DFT results

Q: What does r²SCAN+rVV10 give for the reaction Si-CH3 + H2O → Si-OH + CH4 of one molecule with one Si-CH3 bond in non-crystalline SiCN hydrogenated to 39 at.% H (cell formula Si<sub>36</sub>N<sub>22</sub>C<sub>28</sub>H<sub>54</sub>) (at one 1.87 Å bond picked as typical, with the attacked Si bonded to 1 H and 3 C, and the leaving C to 3 H and 1 Si at angles of 105°, 113° and 114° to the bond, at the transition state) (remark: the glass is a bond-switching model)?
A: The Bader charge on the attacked Si atom is 2.76 e, the q<sub>Bader</sub>(leaving C) is -0.63 e, the net Bader charge on the reacting molecule's O is -1.34 e and the Bader charge on the transferred H atom is 0.49 e.

Task: estimate the r²SCAN+rVV10 result for the reaction Si-C + NH3 → Si-NH2 + H-C of one molecule with one Si-C bond in hydrogenated amorphous silicon carbide (SiC:H) with 42% H (modelled as Si40C44H60) (at one 1.91 Å bond picked as typical, with the attacked Si bonded to 4 C, and the leaving C to 1 H and 3 Si at angles of 107°, 111° and 115° to the bond, at the transition state) (remark: the glass is a bond-switching model).
Answer: Bader charge on the attacked Si atom 2.71 e, q<sub>Bader</sub>(leaving C) -1.89 e, net Bader charge on the reacting molecule's N -1.49 e and Bader charge on the transferred H atom 0.41 e

Q: What does r²SCAN+rVV10 give for the reaction Si-O + NH3 → Si-NH2 + H-O of one molecule with one Si-O bond in porous organosilicate glass (SiCOH) with two methyl groups to three Si (modelled as Si27C18O45H54) (at one 1.64 Å bond picked for a low transition state, with the attacked Si bonded to 3 O and 1 C, and the leaving O to 2 Si at an angle of 131° to the bond, at the transition state) (remark: the glass is a bond-switching model)?
A: The Bader charge on the attacked Si atom is 3.08 e, the q<sub>Bader</sub>(leaving O) is -1.55 e, the net Bader charge on the reacting molecule's N is -1.46 e and the Bader charge on the transferred H atom is 0.54 e.